Computed values

r²SCAN predicts that Nb2BN in Cmcm, orthorhombic has a Drude plasma energy ħΩ_p of 4.67 eV, a Fermi velocity vF (rms) of 5.84 ×10⁵ m/s, a bulk resistivity × electron mean free path of 14.8 ×10⁻¹⁶ Ω m², a lowest plasma frequency ωp of 3.06 eV, a maximum Drude plasma frequency of 5.58 eV and a figure of merit ρλ along the optimal transport axis of 11.3 ×10⁻¹⁶ Ω m².
r²SCAN predicts that Ag12GaAl3 in P4/mmm has a Drude plasma energy ħΩ_p of 7.67 eV, a Fermi velocity vF (rms) of 11.4 ×10⁵ m/s, a bulk resistivity × electron mean free path of 9.95 ×10⁻¹⁶ Ω m², a lowest plasma frequency ωp of 7.62 eV, a maximum Drude plasma frequency of 7.69 eV and a figure of merit ρλ along the optimal transport axis of 9.87 ×10⁻¹⁶ Ω m².
r²SCAN gives the Sc-Pd compound Sc3Pd2 in P4/mmm, tetragonal a Drude plasma energy ħΩ_p of 3.97 eV, a Fermi velocity vF (rms) of 4.18 ×10⁵ m/s, a bulk resistivity × electron mean free path of 14.8 ×10⁻¹⁶ Ω m², a lowest plasma frequency ωp of 1.09 eV, a maximum Drude plasma frequency of 4.79 eV and a figure of merit ρλ along the optimal transport axis of 10.3 ×10⁻¹⁶ Ω m².
r²SCAN gives hafnium molybdenum silicide (Hf2Mo3Si) in P6_3/mmc, hexagonal a Drude plasma energy ħΩ_p of 4.18 eV, a Fermi velocity vF (rms) of 4.07 ×10⁵ m/s and a bulk resistivity × electron mean free path of 12.1 ×10⁻¹⁶ Ω m².
r²SCAN gives ytterbium copper germanide (YbCuGe) in P6_3/mmc, hexagonal a Drude plasma energy ħΩ_p of 3.05 eV, a Fermi velocity vF (rms) of 1.88 ×10⁵ m/s, a bulk resistivity × electron mean free path of 14.2 ×10⁻¹⁶ Ω m², a lowest plasma frequency ωp of 2.05 eV, a maximum Drude plasma frequency of 3.44 eV and a figure of merit ρλ along the optimal transport axis of 13.2 ×10⁻¹⁶ Ω m².
r²SCAN gives the Mn-Pd-Al compound MnPd6Al5 in Cmmm, orthorhombic a Drude plasma energy ħΩ_p of 5.80 eV, a Fermi velocity vF (rms) of 7.61 ×10⁵ m/s, a bulk resistivity × electron mean free path of 11.6 ×10⁻¹⁶ Ω m², a lowest plasma frequency ωp of 5.27 eV, a maximum Drude plasma frequency of 6.50 eV and a figure of merit ρλ along the optimal transport axis of 9.44 ×10⁻¹⁶ Ω m².
r²SCAN gives the Ti-Au compound TiAu2 in I4/mmm, tetragonal a Drude plasma energy ħΩ_p of 2.14 eV, a Fermi velocity vF (rms) of 2.67 ×10⁵ m/s, a bulk resistivity × electron mean free path of 30.3 ×10⁻¹⁶ Ω m², a lowest plasma frequency ωp of 1.25 eV, a maximum Drude plasma frequency of 2.46 eV and a figure of merit ρλ along the optimal transport axis of 22.6 ×10⁻¹⁶ Ω m².
r²SCAN gives lanthanum cobalt rhodium nitride (La2CoRhN) in P4/mmm, tetragonal a Drude plasma energy ħΩ_p of 2.82 eV, a Fermi velocity vF (rms) of 4.13 ×10⁵ m/s, a bulk resistivity × electron mean free path of 27.0 ×10⁻¹⁶ Ω m², a lowest plasma frequency ωp of 2.03 eV, a maximum Drude plasma frequency of 3.95 eV and a figure of merit ρλ along the optimal transport axis of 14.9 ×10⁻¹⁶ Ω m².
r²SCAN predicts that the W-Rh-Ga compound WRh3Ga2 in P4/mmm, tetragonal has a Drude plasma energy ħΩ_p of 4.88 eV, a Fermi velocity vF (rms) of 5.25 ×10⁵ m/s, a bulk resistivity × electron mean free path of 12.9 ×10⁻¹⁶ Ω m², a lowest plasma frequency ωp of 4.62 eV, a maximum Drude plasma frequency of 5.01 eV and a figure of merit ρλ along the optimal transport axis of 12.6 ×10⁻¹⁶ Ω m².
r²SCAN predicts that AlB2-type VB2 in P6/mmm has a Drude plasma energy ħΩ_p of 6.17 eV, a Fermi velocity vF (rms) of 5.30 ×10⁵ m/s, a bulk resistivity × electron mean free path of 7.28 ×10⁻¹⁶ Ω m², a lowest plasma frequency ωp of 5.81 eV, a maximum Drude plasma frequency of 6.83 eV and a figure of merit ρλ along the optimal transport axis of 6.18 ×10⁻¹⁶ Ω m².
r²SCAN predicts that ruthenium zinc silicide (Ru2ZnSi) in Cmcm, orthorhombic has a Drude plasma energy ħΩ_p of 4.59 eV, a Fermi velocity vF (rms) of 5.03 ×10⁵ m/s, a bulk resistivity × electron mean free path of 13.3 ×10⁻¹⁶ Ω m², a lowest plasma frequency ωp of 2.62 eV, a maximum Drude plasma frequency of 5.75 eV and a figure of merit ρλ along the optimal transport axis of 8.53 ×10⁻¹⁶ Ω m².
r²SCAN predicts that hafnium zinc antimonide (Hf2ZnSb3) in P-4m2, tetragonal has a Drude plasma energy ħΩ_p of 3.94 eV, a Fermi velocity vF (rms) of 5.49 ×10⁵ m/s, a bulk resistivity × electron mean free path of 18.7 ×10⁻¹⁶ Ω m², a lowest plasma frequency ωp of 2.58 eV, a maximum Drude plasma frequency of 4.47 eV and a figure of merit ρλ along the optimal transport axis of 15.0 ×10⁻¹⁶ Ω m².
r²SCAN gives Ni3RhSi2 in Pmc21 a Drude plasma energy ħΩ_p of 2.91 eV, a Fermi velocity vF (rms) of 3.54 ×10⁵ m/s, a bulk resistivity × electron mean free path of 22.6 ×10⁻¹⁶ Ω m², a lowest plasma frequency ωp of 2.11 eV, a maximum Drude plasma frequency of 3.58 eV and a figure of merit ρλ along the optimal transport axis of 16.1 ×10⁻¹⁶ Ω m².
r²SCAN+U gives Ba2NiO4 in I4/mmm a Drude plasma energy ħΩ_p of 2.21 eV, a Fermi velocity vF (rms) of 2.42 ×10⁵ m/s, a bulk resistivity × electron mean free path of 29.5 ×10⁻¹⁶ Ω m², a lowest plasma frequency ωp of 1.47 eV, a maximum Drude plasma frequency of 2.50 eV and a figure of merit ρλ along the optimal transport axis of 26.7 ×10⁻¹⁶ Ω m².
r²SCAN predicts that strontium palladium gold nitride (Sr6PdAu2N) in P2_1/c, monoclinic has a Drude plasma energy ħΩ_p of 1.85 eV, a Fermi velocity vF (rms) of 2.54 ×10⁵ m/s, a bulk resistivity × electron mean free path of 39.3 ×10⁻¹⁶ Ω m², a lowest plasma frequency ωp of 1.61 eV, a maximum Drude plasma frequency of 1.98 eV and a figure of merit ρλ along the optimal transport axis of 33.4 ×10⁻¹⁶ Ω m².
r²SCAN predicts that the Sr-La-Pt-Zn compound SrLaPt2Zn2 in P-3m1, trigonal has a Drude plasma energy ħΩ_p of 4.25 eV, a Fermi velocity vF (rms) of 4.55 ×10⁵ m/s, a bulk resistivity × electron mean free path of 14.5 ×10⁻¹⁶ Ω m², a lowest plasma frequency ωp of 3.41 eV, a maximum Drude plasma frequency of 4.61 eV and a figure of merit ρλ along the optimal transport axis of 13.1 ×10⁻¹⁶ Ω m².
r²SCAN gives the Ti-Ru-In compound Ti3Ru4In in R-3m, rhombohedral a Drude plasma energy ħΩ_p of 3.74 eV, a Fermi velocity vF (rms) of 3.58 ×10⁵ m/s, a bulk resistivity × electron mean free path of 14.3 ×10⁻¹⁶ Ω m², a lowest plasma frequency ωp of 3.69 eV, a maximum Drude plasma frequency of 3.84 eV and a figure of merit ρλ along the optimal transport axis of 13.3 ×10⁻¹⁶ Ω m².
r²SCAN gives BaNiCuAl5 in Imm2 a Drude plasma energy ħΩ_p of 4.83 eV, a Fermi velocity vF (rms) of 7.57 ×10⁵ m/s, a bulk resistivity × electron mean free path of 17.0 ×10⁻¹⁶ Ω m², a lowest plasma frequency ωp of 4.28 eV, a maximum Drude plasma frequency of 5.70 eV and a figure of merit ρλ along the optimal transport axis of 12.5 ×10⁻¹⁶ Ω m².
r²SCAN gives the Mg-Cu-In compound Mg6CuIn in I4/mmm, tetragonal a Drude plasma energy ħΩ_p of 7.32 eV, a Fermi velocity vF (rms) of 11.0 ×10⁵ m/s, a bulk resistivity × electron mean free path of 10.4 ×10⁻¹⁶ Ω m², a lowest plasma frequency ωp of 7.28 eV, a maximum Drude plasma frequency of 7.41 eV and a figure of merit ρλ along the optimal transport axis of 10.1 ×10⁻¹⁶ Ω m².
r²SCAN gives scandium iron aluminum boride (Sc2Fe5AlB2) in P4/mbm, tetragonal a Drude plasma energy ħΩ_p of 3.31 eV, a Fermi velocity vF (rms) of 3.25 ×10⁵ m/s, a bulk resistivity × electron mean free path of 17.0 ×10⁻¹⁶ Ω m², a lowest plasma frequency ωp of 2.55 eV, a maximum Drude plasma frequency of 4.44 eV and a figure of merit ρλ along the optimal transport axis of 10.5 ×10⁻¹⁶ Ω m².
r²SCAN gives Hf2GeSi in P2_1/m, monoclinic a Drude plasma energy ħΩ_p of 2.69 eV, a Fermi velocity vF (rms) of 5.27 ×10⁵ m/s, a bulk resistivity × electron mean free path of 37.2 ×10⁻¹⁶ Ω m², a lowest plasma frequency ωp of 2.52 eV, a maximum Drude plasma frequency of 2.80 eV and a figure of merit ρλ along the optimal transport axis of 34.1 ×10⁻¹⁶ Ω m².
r²SCAN predicts that zirconium manganese phosphide (ZrMn5P3) in P2_1/m, monoclinic has a Drude plasma energy ħΩ_p of 2.19 eV, a Fermi velocity vF (rms) of 2.30 ×10⁵ m/s, a bulk resistivity × electron mean free path of 25.7 ×10⁻¹⁶ Ω m², a lowest plasma frequency ωp of 2.01 eV, a maximum Drude plasma frequency of 2.42 eV and a figure of merit ρλ along the optimal transport axis of 21.1 ×10⁻¹⁶ Ω m².
r²SCAN gives the La-Ir-Au-Ga compound La2IrAuGa in P2_1/m, monoclinic a Drude plasma energy ħΩ_p of 2.99 eV, a Fermi velocity vF (rms) of 3.17 ×10⁵ m/s, a bulk resistivity × electron mean free path of 19.1 ×10⁻¹⁶ Ω m², a lowest plasma frequency ωp of 2.54 eV, a maximum Drude plasma frequency of 3.40 eV and a figure of merit ρλ along the optimal transport axis of 15.7 ×10⁻¹⁶ Ω m².
r²SCAN+rVV10 predicts that rubidium platinum arsenide (Rb5PtAs2) in P6_3/mmc, hexagonal has a Drude plasma energy ħΩ_p of 0.55 eV, a Fermi velocity vF (rms) of 1.42 ×10⁵ m/s, a bulk resistivity × electron mean free path of 239 ×10⁻¹⁶ Ω m², a lowest plasma frequency ωp of 0.23 eV, a maximum Drude plasma frequency of 0.66 eV and a figure of merit ρλ along the optimal transport axis of 170 ×10⁻¹⁶ Ω m².
r²SCAN predicts that the Ti-Ir-Pd-Ga compound Ti2IrPdGa2 in P-6m2, hexagonal has a Drude plasma energy ħΩ_p of 3.36 eV, a Fermi velocity vF (rms) of 3.00 ×10⁵ m/s, a bulk resistivity × electron mean free path of 15.1 ×10⁻¹⁶ Ω m², a lowest plasma frequency ωp of 3.09 eV, a maximum Drude plasma frequency of 3.84 eV and a figure of merit ρλ along the optimal transport axis of 11.3 ×10⁻¹⁶ Ω m².
r²SCAN predicts that the Hf-Ag-Au compound HfAgAu6 in C2/m, monoclinic has a Drude plasma energy ħΩ_p of 4.79 eV, a Fermi velocity vF (rms) of 6.54 ×10⁵ m/s, a bulk resistivity × electron mean free path of 15.1 ×10⁻¹⁶ Ω m², a lowest plasma frequency ωp of 4.42 eV, a maximum Drude plasma frequency of 5.13 eV and a figure of merit ρλ along the optimal transport axis of 13.9 ×10⁻¹⁶ Ω m².
r²SCAN gives Y4SeS3 in P6_3/mmc, hexagonal a Drude plasma energy ħΩ_p of 3.07 eV, a Fermi velocity vF (rms) of 4.61 ×10⁵ m/s, a bulk resistivity × electron mean free path of 27.4 ×10⁻¹⁶ Ω m², a lowest plasma frequency ωp of 1.79 eV, a maximum Drude plasma frequency of 3.54 eV and a figure of merit ρλ along the optimal transport axis of 21.7 ×10⁻¹⁶ Ω m².
r²SCAN gives calcium magnesium silicide (CaMg14Si) in Amm2, orthorhombic a Drude plasma energy ħΩ_p of 4.30 eV, a Fermi velocity vF (rms) of 6.15 ×10⁵ m/s, a bulk resistivity × electron mean free path of 17.5 ×10⁻¹⁶ Ω m², a lowest plasma frequency ωp of 3.99 eV, a maximum Drude plasma frequency of 4.54 eV and a figure of merit ρλ along the optimal transport axis of 16.2 ×10⁻¹⁶ Ω m².
r²SCAN predicts that titanium chromium boride (Ti2CrB2) in P4/mbm, tetragonal has a Drude plasma energy ħΩ_p of 2.74 eV, a Fermi velocity vF (rms) of 2.74 ×10⁵ m/s, a bulk resistivity × electron mean free path of 19.6 ×10⁻¹⁶ Ω m², a lowest plasma frequency ωp of 2.50 eV, a maximum Drude plasma frequency of 2.85 eV and a figure of merit ρλ along the optimal transport axis of 17.4 ×10⁻¹⁶ Ω m².
r²SCAN gives BiRhIrO6 in P42nm a Drude plasma energy ħΩ_p of 1.59 eV, a Fermi velocity vF (rms) of 1.81 ×10⁵ m/s, a bulk resistivity × electron mean free path of 45.3 ×10⁻¹⁶ Ω m², a lowest plasma frequency ωp of 1.03 eV, a maximum Drude plasma frequency of 1.81 eV and a figure of merit ρλ along the optimal transport axis of 36.6 ×10⁻¹⁶ Ω m².
r²SCAN gives Sr3Ag2Zn9 in Immm a Drude plasma energy ħΩ_p of 4.22 eV, a Fermi velocity vF (rms) of 6.09 ×10⁵ m/s, a bulk resistivity × electron mean free path of 18.4 ×10⁻¹⁶ Ω m², a lowest plasma frequency ωp of 3.87 eV, a maximum Drude plasma frequency of 4.84 eV and a figure of merit ρλ along the optimal transport axis of 14.0 ×10⁻¹⁶ Ω m².
r²SCAN gives Zr20Ge13 in P2/m a Drude plasma energy ħΩ_p of 2.23 eV, a Fermi velocity vF (rms) of 2.84 ×10⁵ m/s, a bulk resistivity × electron mean free path of 30.6 ×10⁻¹⁶ Ω m², a lowest plasma frequency ωp of 1.73 eV, a maximum Drude plasma frequency of 2.96 eV and a figure of merit ρλ along the optimal transport axis of 19.4 ×10⁻¹⁶ Ω m².